Computed values

At the vdW-DF-cx level, Na2ReMoO6 in R-3, No. 148 (+1.2% shear strain between [1-100] and [0001]) shows a density of states within about 0.2 eV of the Fermi energy of 0.269 states/eV per atom, a strain energy of 0.346 meV/atom and a shear stress component of 0.991 GPa.
According to GGA-PBEsol, CoFeB in Ima2, No. 46 (+0.8% biaxial strain in the (001) plane) has a density of states within about 0.2 eV of the Fermi energy of 0.733 states/eV per atom, a spin polarization near the Fermi level of -25.50 %, a max. atomic spin moment ms of 1.968 μB, a strain energy of 1.517 meV/atom and an average in-plane stress (σxx + σyy)/2 (tensile > 0) of 3.611 GPa.
At the DFT-LDA level, Ti2CSn MAX phase shows a density of states within about 0.2 eV of the Fermi energy of 0.466 states/eV per atom.
At the optB88-vdW level, IrCo in Pm, No. 6 shows a density of states within about 0.2 eV of the Fermi energy of 1.380 states/eV per atom, a spin polarization near the Fermi level of -10.92 % and a max. atomic spin moment ms of 1.570 μB.
According to GGA-PBEsol, NbP (niobium monophosphide) in P-6m2, No. 187 has a density of states within about 0.2 eV of the Fermi energy of 0.261 states/eV per atom, an average electron speed at the Fermi level of 3.113 10⁵ m/s, a direction-averaged ωp of 2.166 eV, a c-axis Drude plasma frequency of 2.614 eV, a direction-averaged ρλ of 42.86 10⁻¹⁶ Ω m² and a ρλ perpendicular to the c-axis of 50.92 10⁻¹⁶ Ω m².
At the DFT-LDA level, BaZnGeSb2 in P-6m2, No. 187 shows a density of states within about 0.2 eV of the Fermi energy of 0.450 states/eV per atom.
According to GGA-PBE, Cd3PSb in Pmm2, No. 25 has a density of states within about 0.2 eV of the Fermi energy of 0.196 states/eV per atom.
According to GGA-PBE, RuPdNi2Si4 in Pm, No. 6 (+1.5% uniaxial strain along [010]) has a density of states within about 0.2 eV of the Fermi energy of 0.273 states/eV per atom.
According to GGA-PBE, LuOs2Si2 in I4/mmm, No. 139 (+3% biaxial strain in the (100) plane) has a density of states within about 0.2 eV of the Fermi energy of 0.608 states/eV per atom.
At the BLYP level, RuNi2Si6 in P-3m1, No. 164 shows a density of states within about 0.2 eV of the Fermi energy of 0.252 states/eV per atom.
According to r²SCAN, Si5C3Ge2 in R3m (remark: doubtful: the k-mesh, or the interpolation on it, may be too coarse) has a density of states within about 0.2 eV of the Fermi energy of 0.195 states/eV per atom.
According to r²SCAN, Ti2CN in R-3m (+6.75% shear strain between [0001] and [11-20]) has a density of states within about 0.2 eV of the Fermi energy of 0.315 states/eV per atom, an average electron speed at the Fermi level of 6.167 10⁵ m/s, a strain energy of 29.66 meV/atom and a shear stress component of 14.26 GPa.